Computed values

amorphous InGaZnO4 of low density (5.53 g/cm³), O atom (bonded to 2 In and 1 Zn; 3.00 Å from the defect) at an O vacancy holding two H (charge 0; as two H on metals; the missing O was bonded to 2 In and 1 Zn; nearest metals In at 2.0 Å, Zn at 2.1 Å, In at 2.1 Å, Zn at 3.6 Å and Zn at 3.6 Å) by HSE06 on r²SCAN geometries (remark: such values missed their lab check; a learned potential made the glass) => quadrupole coupling C_Q of ¹⁷O 4.37 MHz